First-principles data

Calculations on a neutral gold-site vacancy (VAu) (next to 3 In and 6 Sc) in AuInSc [P-62m] (simulation box of 27 atoms) with DFT-r2SCAN yield a density of states within about 0.4 eV of the Fermi level of 0.407 states/eV per atom. With PET-MAD-S 1.6 (machine-learned potential), we obtain for indium at the zinc position (InZn) (site 3 of 3) in ordered Mg0.375Cd0.25Zn0.375O [Pm] (site fraction 1/6) a substitution energy of 0.2 eV. With r2SCAN+SOC, we obtain for a (010) slab of Ge2Pd2Pt [Cmc21] (20.4 Å thick) a surface energy of 1.0 J/m2. Calculations on a neutral indium-site vacancy (VIn) in InTiZr2 [P4/mmm] (simulation box of 32 atoms) with DFT-PBEsol yield a density of states within about 0.4 eV of the Fermi level of 1.152 states/eV per atom. Calculations on CoMn3Si [P213] with DFT-PBEsol (remark: without LO-TO splitting) yield a highest zone-center phonon frequency of 448 cm-1. With HSEsol, we obtain for the (110) surface of Ti4RuAg [P4/mmm] (6.4 Å film) a calculated band gap of 0.0 eV. Calculations on C3Ga2N3V8 [P-3m1] with DFT-PBEsol yield an elastic constant C33 of 401.2 GPa, an elastic constant C44 of 160.3 GPa and a Poisson's ratio (Hill average) of 0.240. With HISS, we obtain for a sheet of AgCl3Co [Cmc21] (2-layer) (remark: not the ground state) a largest spin moment on one atom of 2.691 μB.